TiVN in P3m1 by WC → DOS near EF (about ±0.2 eV) 0.417 states/eV per atom, Fermi-surface average of vF 2.178 10⁵ m/s